| compound | symmetry | case | method | result |
|---|---|---|---|---|
| Sr4O3F2 | C2/m | (001) surface, 15.3 Å film | EV93 | ionization potential 4.07 eV |
| TiNbCAs | P-6m2, no. 187 | - | rMS-RPBEl | calculated electronic band gap 0.00 eV |